Computed values

r2SCAN+rVV10 run on rhombohedral ordered In0.5Ga0.5As (R3), neutral arsenic monovacancy (VAs) (site 1 of 4), cell size N_atoms = 32 (remark: doubtful) finished: net magnetic moment of the simulation cell (spin only) = 1 μB